Simulation summary

CdISbSe₂ (C2/m) by DFT-HSE06 -> theoretical energy band gap 1.7 eV
GaGeMn (P4/nmm) by DFT-HSE06 -> DOS near EF (about ±0.4 eV) 0.248 states/eV per atom, near-EF spin polarization -5.90 %, maximum local spin moment 4.013 Bohr magnetons; vs measured: ordered moment = 1.66 μB (Cu2Sb type, for Mn, M(I) site)
zircon-type scandium vanadate (110) surface (I4₁/amd), 7.2-Å-thick slab by DFT-HSE06 -> electron affinity (EA) 4.7 eV
KRbS₄Sb₂ (100) surface (C2), 7.6-Å-thick slab by TASK -> ionization potential (IP) 4.3 eV
I₄K₂Te (I4/mmm) by DFT-PBEsol -> mean high-frequency relative permittivity 4.546, directionally averaged long-wavelength refractive index 2.132
NpNi2Ge2 (I4/mmm), (100) surface, 4.0 Å film by PBEsol+SOC (remark: not the ground state) -> DOS near EF (about ±0.2 eV) 1.585 states/eV per atom, maximum local spin moment 3.402 Bohr magnetons, largest magnitude of the atomic orbital moment μL 3.865 Bohr magnetons
iron disilicide (P4/mmm), point defect Ta(Fe), 1 in every 8 substituted by DFT (LDA) -> DOS near EF (about ±0.4 eV) 0.503 states/eV per atom
AuGa₃Ge₂La₃ (101̄0) surface (P6̄2m), 18.9-Å-thick slab by r²SCAN+D3(BJ)-ATM+SOC (remark: doubtful: it includes the strain energy of another functional's geometry) -> specific surface energy 0.9 J/m2
TaCr2 (Fd-3m), Pb substituting for Cr, 1 in 16 by MS-PBEl -> ΔE_sub 2.1 eV
Ga₂S₄Sb (100) surface (I4/m), 14.4-Å-thick slab by AM05 -> E_vac − EF 5.4 eV
GaInSSe₂ (R3m), two-dimensional structure, 1-layer-thick film by rev-vdW-DF2 -> theoretical energy band gap 0.4 eV
SSeTe₂Zr₂ (Pm), two-dimensional structure, 2-layer by r²SCAN+D3(BJ) -> cleaving energy 0.4 J/m2